Simulation summary

* ordered MgTe₀.₇₅Se₀.₂₅ (No. 115): r2SCAN+rVV10 heat of formation -1.12 eV/atom
* alpha-Sr₃P₂O₈, gap: HSE06, wavelength: 589, thickness: 500: an independent-particle absorption spectrum (r2SCAN, shifted to HSE06's gap) theoretical absorption onset offset E_onset − Eg 0.41 eV, refractive index at 589 nm 1.72, birefringence (λ = 589 nm) 0.005
* CdBiO₃ (No. 146), temperature: 900, bands: hse06, doping: 19: Boltzmann transport at a constant relaxation time (r2SCAN's bands fitted to HSE06's, with spin-orbit coupling) Seebeck coefficient at 900 K and a hole concentration of 10¹⁹ cm⁻³ in the constant relaxation time approximation 635 μV K⁻¹, hole conductivity effective mass at 900 K and a carrier concentration of 10¹⁹ cm⁻³ 5.10 m₀, hole Fermi-surface complexity factor (carrier density 10¹⁹ cm⁻³, T = 900 K) 0.9, maximum p-type power factor at 900 K (τ = 10 fs) 29.8 μW/(cm K²), maximum p-type power factor along the best axis at 900 K (τ = 10 fs) 30.3 μW/(cm K²), thermoelectric power factor (PF) anisotropy ratio, best/worst axis, with hole doping optimised for the best axis (T = 900 K) 1.0
* RaAs8 (P-1), (011) surface: r2SCAN meta-GGA γ_surf 0.48 J/m^2
* PdLi₂Ge (No. 216): r2SCAN+rVV10 volume per atom 13.5 Å3/atom
* NiHfCl6 (P-31c): HSE06 hybrid DFT theoretical lowest direct bandgap 4.59 eV
* Mg₄Bi₂O₉ (No. 165), temperature: 300, grain: 20: DFT (PBEsol) lattice thermal conductivity κl parallel to c at T = 300 K from Boltzmann transport calculations with the PBEsol functional 8.43 W m-1 K-1
* Hf₂Ba₃O₇ (No. 139): r2SCAN+rVV10 maximum directional lattice thermal conductivity at 300 K from the Boltzmann transport equation with r2SCAN 5.21 W m-1 K-1, ΔκL/κL from natural to isotopically pure composition (r2SCAN+vdW, 300 K) 0.2 %
* Ti₄CN (111̄) (No. 14): r2SCAN meta-GGA WF 3.52 eV
* VLiSiO₄ (No. 62): r2SCAN+U (remark: the magnetic order is undecided) net spin moment 0.29 μB/atom
* InCu₂S₃ (No. 9): r2SCAN+rVV10 heat of formation -0.53 eV/atom
* R-Nb₂O₅ (No. 12): r2SCANh static dielectric constant κ 20.3; vs observed: Nb2O5 (amorphous): static permittivity 40
* Pd₄TiSc₃ (No. 123): r2SCAN meta-GGA net spin moment 0.00 μB/atom
* MgCu₂GeSe₄ (No. 121): HSE06 hybrid DFT theoretical band gap 1.22 eV
* Sr2ZnS3 (Pnma): G0W0 with spin-orbit coupling theoretical band gap 4.08 eV
* In₇La₃ (No. 65): r2SCAN meta-GGA volume per atom 27.7 Å3/atom
* MgSrBaTeO₆ (No. 216): HSE06 hybrid DFT theoretical band gap 4.34 eV
* Nb₅Ge₃B (101̄0) (No. 193): r2SCAN meta-GGA γ_surf 1.99 J/m^2
* Na2SO3 (P-3): Boltzmann equation in r2SCAN isotropic average of the lattice thermal conductivity tensor at 300 K (Boltzmann transport, r2SCAN meta-GGA) 1.19 W m-1 K-1, lattice thermal conductivity along the least conductive direction at 300 K (BTE, r2SCAN) 0.92 W m-1 K-1, ratio of maximum to minimum directional lattice thermal conductivity at 300 K from the Boltzmann transport equation with the r2SCAN functional 1.45, mean relative spectral width of the phonon modes at 300 K from Boltzmann transport theory at the r²SCAN level 7.60 %, fraction of the phonon thermal conductivity carried by interband tunneling at 300 K (r2SCAN BTE) 39.03 %
* Sr₂Si₅N₈ (No. 9): r2SCAN+rVV10 shear modulus of elasticity 101 GPa, E 253 GPa
* Ba7Nb4MoO20 (P3m1): r2SCAN+rVV10 volume per atom 15.3 Å3/atom
* HfCu₄Te₄ (No. 121): HSE06, on the structure from r2SCAN+rVV10 high-frequency dielectric constant (HSE06) 8.54
* GaNi₂ (No. 194): r2SCAN meta-GGA volume per atom 11.4 Å3/atom
* TaZrC₂ (No. 141): r2SCAN meta-GGA energy width of the hyperbolic regime 0.00 eV, CIELAB chroma C*ab 11, color coordinate L* 57.7, a* (CIE 1976 L*a*b*) 3, CIELAB b* -10, smallest principal plasma frequency ħω_p 5.58 eV
* Rh₂CuTe₄ (No. 12): r2SCAN meta-GGA shear modulus of elasticity 28 GPa, E 75 GPa
* Sn₅Pd₃Sr₂ (No. 72): r2SCAN meta-GGA heat of formation -0.68 eV/atom
* alpha-CaGe₂: r2SCAN meta-GGA density 4.37 g/cm^3, formation energy ΔEcp relative to the most competing phases -43 meV per atom, atomisation energy per atom 3.84 eV/atom, N(EF) 0.09 per eV per atom
* Ti3B3N (Cmcm): r2SCAN+rVV10 net spin moment 0.00 μB/atom
* Ga₂SiO₅ (No. 141): r2SCAN meta-GGA maximum directional lattice thermal conductivity at 300 K from the Boltzmann transport equation with r2SCAN 13.43 W m-1 K-1
* Al₃Cu₂ (No. 164), spin-orbit: if heavy: phonons alone in r2SCAN, at 300 K phonon contribution to the electrical resistivity at 300 K 6.58 uOhm cm, r2SCAN electron mean free path at 300 K, including any spin-orbit correction 22.4 nm
* VSc₃O₆ (No. 148): r2SCAN+U, with HSE06's ε∞ wavenumber of the highest vibrational mode at the Brillouin zone center with TO–LO splitting 757 cm^-1, greatest of the three principal refractive indices 2.04
* ferroelectric orthorhombic ZrO₂: HSE06 hybrid DFT theoretical band gap 5.50 eV; vs observed: ZrO2 (monoclinic, P21/c): band gap 5.83 eV (direct)